{"compound": "clean Si(001)-(2×1) surface with one Sn substituted just below the reaction site", "system": "reaction SiH2Cl2(g) → SiHCl2* + H* (dissociative adsorption) at the two atoms of one dimer (bare Si and bare Si), 2.36 nm² cell", "method": "transition-state theory on HSE06-D3(BJ)//r²SCAN+rVV10", "remark": "r2SCAN+rVV10 missed its lab check on barriers", "log10[k(800 °C)/s⁻¹], starting from the adsorbed state": 11.4, "log10[k(1000 °C)/s⁻¹], starting from the adsorbed state": 11.5}
{"compound": "α-cristobalite SiO₂(101) with 4.9 Q3 silanols (single Si-OH) per nm²", "system": "reaction O-H* + PO(OMe)3 → O-PO(OMe)2* + MeOH (first ligand exchange), 1.63 nm² cell", "method": "transition-state theory on rev-vdW-DF2//r²SCAN+rVV10", "remark": "r2SCAN+rVV10 missed its lab check on barriers", "log10[k(400 °C)/s⁻¹], starting from the adsorbed state": -1.7}
{"compound": "Si(100)-(2×1):NH₂,H (1 NH₂ + 1 H per dimer, all NH₂ on one side of the row)", "system": "reaction N-H* + BCl3 → N-BCl2* + HCl (first ligand exchange), 1.18 nm² cell", "method": "transition-state theory on HSE06-D3(BJ)//r²SCAN+rVV10 with a CCSD(T) cluster correction", "remark": "r2SCAN+rVV10 missed its lab check on barriers; the products lie above the transition state", "base-10 log of the elementary-step rate constant, in s⁻¹, from the adsorbed initial state at 100 °C": 7.4, "base-10 log of the elementary-step rate constant, in s⁻¹, from the adsorbed initial state at 200 °C": 8.4, "base-10 log of the elementary-step rate constant, in s⁻¹, from the adsorbed initial state at 300 °C": 9.1, "base-10 log of the elementary-step rate constant, in s⁻¹, from the adsorbed initial state at 400 °C": 9.6}
{"compound": "H-covered pseudomorphic Si₀.₇₅Ge₀.₂₅(001)-2×1 with the in-plane lattice of Si, film strain −1.0%", "system": "reaction SiCl2(g) + H* → SiHCl2* (insertion in a surface bond) at a surface Si atom, 2.36 nm² cell", "method": "transition-state theory on ωB97M-V//r²SCAN+rVV10", "remark": "not checked against measurements; one random arrangement of the alloy", "log10[k(800 °C)/s⁻¹], starting from the adsorbed state": 8.3, "log10[k(1000 °C)/s⁻¹], starting from the adsorbed state": 9.0}
{"compound": "otherwise clean Si(001)-2×1, with its top three layers of Ge", "system": "reaction Cl* + H* → HCl(g) (recombinative desorption) at the two atoms of one dimer (Ge-Cl and Ge-H), 2.36 nm² cell", "method": "transition-state theory on HSE06-D3(BJ)//r²SCAN+rVV10", "remark": "r2SCAN+rVV10 missed its lab check on barriers", "log10(k/s⁻¹) at 400 °C": -0.7, "log10(k/s⁻¹) at 600 °C": 2.5, "log10(k/s⁻¹) at 800 °C": 4.6, "log10(k/s⁻¹) at 1000 °C": 5.9}
{"compound": "a-Si₃N₄ with coverages of 4.3 nm⁻² for F and 4.3 nm⁻² for NH", "system": "etch step (*N)2SiF2 + HF(g) + NH3(g) → (*N)SiF3 + *NH + NH3(g) (HF breaking the Si-N back bond, with NH3 as the proton's relay; once the site has reacted with 1 HF), at the Si that starts bonded to F at 1.58, F at 1.58, N at 1.72 and N at 1.74 Å, whose 1.72 Å bond breaks, 1.16 nm² cell", "method": "transition-state theory on HSE06-D3(BJ)//r²SCAN+rVV10", "remark": "r2SCAN+rVV10 missed its lab check on barriers; a higher saddle may lie on the way; a lower adsorbed state, with the proton already passed, may exist; its edge-sharing tetrahedra may be unusually reactive; one patch of a glass that a learned potential made; one site of one small amorphous model; the surface is metastable, as it has a lower form", "log base 10 of the per-second reaction rate constant of the adsorbed species at 25 °C": -1.9, "log base 10 of the per-second reaction rate constant of the adsorbed species at 250 °C": 4.1, "log base 10 of the per-second reaction rate constant of the adsorbed species at 600 °C": 7.3}
{"compound": "AlN(10-10) with NH₂ on every surface Al and H on every surface N, one per atom", "system": "reaction N-H* + N-AlMe2* → (N)2AlMe* + CH4 (later ligand exchange; following N-H* + AlMe3 → N-AlMe2* + CH4; the grafted Al is bonded to one N and one NH2 of the surface), 0.93 nm² cell", "method": "transition-state theory on ωB97M-V//r²SCAN+rVV10", "remark": "r2SCAN+rVV10 missed its lab check on barriers; a higher saddle may lie on the way; a lower path may exist", "log10(k/s⁻¹) at 100 °C": -8.6, "log10(k/s⁻¹) at 200 °C": -4.1, "log10(k/s⁻¹) at 300 °C": -1.1, "log10(k/s⁻¹) at 400 °C": 1.0}
{"compound": "2×1-reconstructed clean Si(001) surface at +3.0% biaxial in-plane strain", "system": "reaction Sb (second layer) + Si (top layer) → Sb (top layer) + Si (second layer) (direct exchange between the top two layers; the two bonded atoms swap places directly, with no adatom or vacancy to help), 2.51 nm² cell", "method": "transition-state theory on RPBE//r²SCAN+rVV10", "remark": "not checked against measurements; a bare dimer is flat rather than buckled in some state; its electronic state is in doubt; on this stretched face a flat dimer may be lower", "log10(k/s⁻¹) at 400 °C": 7.0, "log10(k/s⁻¹) at 600 °C": 8.4, "log10(k/s⁻¹) at 800 °C": 9.3, "log10(k/s⁻¹) at 1000 °C": 9.9}
{"compound": "W(110) bearing 3.5 terrace F per nm²", "system": "etch step *WO + *F → WOF(g) (the W is an adatom, and takes F from the terrace), 1.13 nm² cell", "method": "transition-state theory on rev-vdW-DF2//r²SCAN+rVV10", "remark": "not checked against measurements; a higher saddle may lie on the way; the products lie above the transition state; the saddle may be that of another motion", "log10(k/s⁻¹) for barrier crossing at 25 °C": 6.4, "log10(k/s⁻¹) for barrier crossing at 250 °C": 9.2, "log10(k/s⁻¹) for barrier crossing at 600 °C": 10.7}
{"compound": "otherwise clean Si(001)-2×1, with one C atom in the nearest like top site that isn't bonded to the site", "system": "reaction SiH2Cl* → SiH2* + Cl* (decomposition of an adsorbed fragment; the group's Cl moves to a surface Si atom that is three or more bonds from its site, and its Si atom bonds to a surface Si atom that is two bonds from its site) at the two atoms of one dimer (Si-SiH2Cl and Si-Cl), 2.36 nm² cell", "method": "transition-state theory on r²SCAN+rVV10", "remark": "this method missed its lab check on barriers; a state with two lone dangling bonds may have a lower, spin-polarized form", "log10(k/s⁻¹) at 400 °C": 7.3, "log10(k/s⁻¹) at 600 °C": 8.4, "log10(k/s⁻¹) at 800 °C": 9.0, "log10(k/s⁻¹) at 1000 °C": 9.5}
{"compound": "Ge(001)-(2×1):H", "system": "reaction H* + H* → H2(g) (recombinative desorption) with one atom from each of two neighbouring top atoms that aren't dimerised (GeH-H and GeH-H), 2.56 nm² cell", "method": "transition-state theory on HSE06-D3(BJ)//r²SCAN+rVV10", "remark": "r2SCAN+rVV10 missed its lab check on barriers; a lower path may exist", "log10(k/s⁻¹) at 300 °C": -2.8, "log10(k/s⁻¹) at 400 °C": -0.1, "log10(k/s⁻¹) at 500 °C": 2.0}
{"compound": "unmodified (10-10) surface of B4-type (wurtzite) ZnO", "system": "ligand transfer O* + SF4 → O-SF3* + F*, which hands F to a top Zn atom (originally bonded to 3 O), 1.34 nm² cell", "method": "transition-state theory on r²SCAN+rVV10", "remark": "not checked against measurements", "log10 of the kinetic constant in s⁻¹ for the adsorbed molecule passing over the barrier at 150 °C": 11.7, "log10 of the kinetic constant in s⁻¹ for the adsorbed molecule passing over the barrier at 250 °C": 11.9, "log10 of the kinetic constant in s⁻¹ for the adsorbed molecule passing over the barrier at 350 °C": 12.0}